First-principles data

At the optB88-vdW//r2SCAN+rVV10 level, the reaction Mo(cht)(CO)3 → Mo(cht)(CO)2* + CO* (Mo(cht)(CO)3 = tricarbonyl(cycloheptatriene)molybdenum) at a full inhibitor layer of butanal (bound by butanal → C4H7O* + ½ H2; 4.0 per nm²) on clean W(110) surface (1.48 nm² periodic slab model) (remark: not checked against measurements; from a constrained structure, not a true saddle; the inhibitors move aside, over an unknown barrier) shows a TS energy relative to separated reactants of 1.19 eV, a transition-state energy relative to the adsorbed state of 1.90 eV and a transition-state energy difference between the inhibited and uninhibited surfaces (inhibited − uninhibited, each at its best site) of 6.01 eV. According to transition-state theory on optB88-vdW//r2SCAN+rVV10, the reaction C6H5S* + H2 → PhSH + H* at a full inhibitor layer of benzenethiol (bound by PhSH → C6H5S* + ½ H2; 2.8 per nm²) on bare TiN(100) (1.78 nm² cell, gas at 10 Pa) (remark: r2SCAN+rVV10 missed its lab check on layers' densities and losses; other bonds change too) has a −k_B d ln k_des/d(1/T) of the gaseous product at 250 °C of 1.50 eV and a log10 k_des (k_des in s⁻¹) for the gaseous product at 250 °C of 3.6.